Calculated properties

MACE-MPA-0 (machine-learned potential) gives ordered Si0.375Ge0.375Sn0.25 (space group Pc) (2/2 SL) an E_form of 0.08 eV per atom. DFT (PBE) predicts that HfZnCd (space group Imma) (1 + 1 superlattice) (remark: doubtful: it includes the strain energy of another functional's geometry) has an E_form of 0.02 eV per atom. PBE+D3 gives Ga3AsSb2 (space group P3m1) an E_form of -0.22 eV per atom. MACE-MPA-0 (machine-learned potential) predicts that rhombohedral AlLaO3 (space group R-3c) has an E_form of -3.47 eV per atom. When AlLaO3 (R-3c) is measured, the formation enthalpy is -1801.6 kJ/mol (perovskite, 298 K). SevenNet-0 (machine-learned potential) gives ordered InAs0.25P0.25Sb0.5 (space group Pc) (2/2 SL) an E_form of -0.14 eV per atom. PET-MAD-S 1.6 (machine-learned potential) predicts that HfZrTi2Ge4 (space group Pmm2) (2 + 2 superlattice) has an E_form of -0.49 eV per atom. PBE+D3(BJ) predicts that VSnSe4 (space group P-3m1) has an E_form of -0.45 eV per atom. RPBE+D3 gives ordered Si0.5Ge0.5S2 (space group Pbcm) (2/2 SL) (remark: doubtful: it includes the strain energy of another functional's geometry) an E_form of -0.54 eV per atom. r2SCAN meta-GGA predicts that ordered Sn0.25Si0.25Ge0.5 (space group P-4m2) (remark: doubtful: it includes the strain energy of another functional's geometry) has an E_form of 0.08 eV per atom. rev-vdW-DF2 gives HfZrSn2S6Se2 (space group P3m1) (1 + 1 superlattice) (remark: doubtful: it includes the strain energy of another functional's geometry) an E_form of -0.98 eV per atom. MACE-MPA-0 (machine-learned potential) predicts that a two-dimensional crystal of HfSTe (remark: doubtful: it includes the strain energy of another functional's geometry) has an E_form of -1.21 eV per atom. DFT (PBE) predicts that ordered Hf0.5Zr0.5WC (space group P3m1) (1/1 SL) (remark: doubtful: it includes the strain energy of another functional's geometry) has an E_form of -0.41 eV per atom. r2SCAN+rVV10 gives SbTaC2 (space group P6_3mc) (remark: doubtful: it includes the strain energy of another functional's geometry) an E_form of 0.58 eV per atom. DFT (PBE) predicts that Hg4TeSSe2 (space group P3m1) (2 + 2 superlattice) (remark: doubtful: it includes the strain energy of another functional's geometry) has an E_form of -0.14 eV per atom. r2SCAN meta-GGA gives HfWO4 (space group P2_1) (remark: doubtful: it includes the strain energy of another functional's geometry) an E_form of -2.78 eV per atom. DFT (PBEsol) gives ordered Mg2Si0.5Ge0.5 (space group P4/nmm) (2/2 SL) an E_form of -0.22 eV per atom.